DFT-PBEsol run on YBa2Cu3O7 [Pmmm], +1.5% shear strain between [010] and [100] finished: electronic density of states near the Fermi level (within about 0.4 eV) = 0.313 states/eV per atom, ΔE vs. the undeformed cell = 0.833 meV atom⁻¹, shear component of the stress tensor = 1.350 GPa
r2SCAN+D3(BJ) run on LiCdAuSn [F-43m] finished: mean atomic volume = 19 Å³/atom